{"formula": "IrMnO6Sr2", "sg": "Cmc2_1", "xc": "r2SCAN meta-GGA", "largest atomic moment [μB]": 2.46, "magnetisation [T]": 0.19, "lead of parallel spins over the best other order [meV per magnetic atom]": 30}
{"formula": "RbAg2As", "sg": "P4/nmm", "xc": "r2SCAN meta-GGA", "energy of formation [eV/atom]": -0.31}
{"formula": "BiMnOsO6", "sg": "P312", "xc": "r2SCAN+U", "largest atomic moment [μB]": 2.58, "magnetisation [T]": 0.00, "lead of parallel spins over the best other order [meV per magnetic atom]": -36}
{"formula": "K2PdS2", "sg": "Immm", "xc": "optB86b-vdW", "net moment [μB/atom]": 0.00}
{"formula": "CsGeI3", "sg": "R3m", "xc": "r2SCAN, of the electrons alone, at long wavelengths", "refractive index": 2.611, "birefringence": 0.021}
{"formula": "TlPbVS4", "sg": "I222", "xc": "DFT (PBE)", "volume [Å³/atom]": 31.9}
{"formula": "Cl5HMo2O", "sg": "Pm", "xc": "HSE06+D3", "net moment [μB/atom]": 0.00}
{"formula": "FeNiTi2", "sg": "P4/mmm", "xc": "r2SCAN meta-GGA", "net moment [μB/atom]": 0.11}